Simulation summary

Task: estimate the r2SCAN meta-GGA result for Mg2In6Ga (space group Immm).
Answer: mass per unit volume 6.265 g/cm³, average nearest-neighbour interatomic distance 3.155 Å, unit-cell edge length a 4.454 Å, b-axis lattice constant 9.719 Å, unit cell dimension c 9.885 Å and mean separation ⟨d⟩ between magnesium and its 12 closest neighbors 3.227 Å

Task: estimate the HSE06 hybrid DFT result for tetragonal BeHg4Te5 (space group I-4).
Answer: mass per unit volume 7.479 g/cm³, average nearest-neighbour interatomic distance 2.644 Å, unit-cell edge length a 10.05 Å, unit cell dimension c 6.376 Å and mean separation ⟨d⟩ between mercury and its 4 closest neighbors 2.839 Å

Q: What does r2SCAN meta-GGA give for ζ′-Ag2Ga?
A: The mass per unit volume is 9.426 g/cm³, the average nearest-neighbour interatomic distance is 2.738 Å and the mean separation ⟨d⟩ between gallium and its 11 closest neighbors is 2.821 Å.

Task: estimate the HSE06 hybrid DFT result for triclinic Y4AlGa3O12 (space group P-1).
Answer: mass per unit volume 6.045 g/cm³, average nearest-neighbour interatomic distance 2.004 Å, unit-cell edge length a 5.229 Å, b-axis lattice constant 5.488 Å, unit cell dimension c 7.501 Å and mean separation ⟨d⟩ between gallium and its 6 closest neighbors 1.987 Å

Q: What does HSE06 hybrid DFT give for triclinic CsRb3Cd4O2Se4 (space group P1)?
A: The mass per unit volume is 4.938 g/cm³, the average nearest-neighbour interatomic distance is 2.545 Å, the unit-cell edge length a is 7.015 Å, the b-axis lattice constant is 7.646 Å, the unit cell dimension c is 8.674 Å and the mean separation ⟨d⟩ between cesium and its 2 closest neighbors is 3.152 Å.

Q: What does HSE06 hybrid DFT give for Cs2PtF4Br2 (space group I4/mmm)?
A: The mass per unit volume is 5.009 g/cm³, the average nearest-neighbour interatomic distance is 2.393 Å, the unit-cell edge length a is 7.312 Å, the unit cell dimension c is 8.640 Å and the mean nearest-neighbour distance of Br is 2.453 Å.

Q: What does r2SCAN meta-GGA give for Ti2Mn2VFeAl2 (space group P-4m2) (remark: doubtful)?
A: The mass per unit volume is 5.344 g/cm³, the average nearest-neighbour interatomic distance is 2.632 Å, the mean separation ⟨d⟩ between iron and its 8 closest neighbors is 2.630 Å and the mean separation ⟨d⟩ between vanadium and its 8 closest neighbors is 2.659 Å.

Q: What does DFT (PBEsol) give for monoclinic Zn2Si2PSb3 (space group C2)?
A: The mass per unit volume is 4.890 g/cm³, the average nearest-neighbour interatomic distance is 2.416 Å, the unit-cell edge length a is 12.82 Å, the b-axis lattice constant is 5.890 Å, the unit cell dimension c is 5.843 Å and the angle between the a and c axes of the conventional cell is 116.1 degrees.